hybrid DFT (HSE06) gives CaYAg2Ge2 (calcium yttrium silver germanide) (P-3m1) an elastic modulus C33 of 71.39 GPa, an elastic modulus C44 of 34.76 GPa, a VRH Poisson's ratio of 0.240, a polycrystalline P-wave velocity of 4.310 km s⁻¹, a polycrystalline shear wave velocity of 2.522 km s⁻¹ and a Debye temperature derived from elastic moduli of 297.1 K.

DFT (PBEsol) predicts that LaTaGe (lanthanum tantalum germanide) (P4/nmm) has an elastic modulus C33 of 113.2 GPa, an elastic modulus C44 of 14.41 GPa, a free-carrier plasma energy averaged over all directions of 2.940 eV, an ω_p (basal plane) of 3.251 eV, a c-axis Drude plasma frequency of 2.189 eV and a direction-averaged ρλ of 21.46 10⁻¹⁶ Ω m².

hybrid DFT (HSE06) predicts that La4In2O (lanthanum indium oxide) (I4/mmm) has an elastic modulus C33 of 80.80 GPa, an elastic modulus C44 of 21.18 GPa, a VRH Poisson's ratio of 0.280, a polycrystalline P-wave velocity of 3.896 km s⁻¹, a polycrystalline shear wave velocity of 2.154 km s⁻¹ and a Debye temperature derived from elastic moduli of 229.3 K.

DFT (PBEsol) predicts that CsAg2YCl6 (cesium silver yttrium chloride) (R-3) has an elastic modulus C33 of 21.44 GPa, an elastic modulus C44 of 3.77 GPa, a VRH Poisson's ratio of 0.347, a polycrystalline P-wave velocity of 2.470 km s⁻¹, a polycrystalline shear wave velocity of 1.196 km s⁻¹ and a Debye temperature derived from elastic moduli of 126.2 K.